First-principles data

BPH$_{4}$ (space group Amm2, No. 38) was studied in r2SCAN+rVV10, where its net moment equals 0.00 μB/atom.

Cd$_{2}$YBaLi$_{2}$NaSb$_{4}$ (space group P2$_{1}$/m, No. 11) was studied in r2SCAN, where its energy above competing phases equals 28 meV/atom.

Within PBEsol, with HSE06's band energies, molybdenum disulfide (MoS$_{2}$) (space group P6$_{3}$/mmc, No. 194) is found to have a weighted hole mobility, the mobility times the density-of-states mass to the power 3/2 of 230 cm²/(V s) and a hole mobility in the basal plane of 550 cm²/(V s).

Within r2SCAN, the hafnium niobium nitride Hf$_{3}$NbN$_{4}$ (space group Cmmm, No. 65) is found to have a volume of 11.4 Å³/atom.

KFe3Ti3NbO12 (space group R3) was studied in r2SCAN+U, where its energy of formation equals -2.61 eV/atom.

Within r2SCAN+U, CaNi$_{2}$O$_{5}$ (space group Pmmn, No. 59) is found to have a largest atomic moment of 0.97 μB, a magnetisation of 0.00 T and a lead of parallel spins over the best other order of -9 meV per magnetic atom.

A (100)-oriented surface of nickel aluminum silicide NiAlSi (space group F$\bar{4}$3m, No. 216) (no spin) was studied in r2SCAN, where its work function equals 4.16 eV.

monoclinic Mg₂GaWO(OH)₅Se₂ (space group Pm, monoclinic) was studied in r2SCAN+rVV10, where its net moment equals 0.00 μB/atom.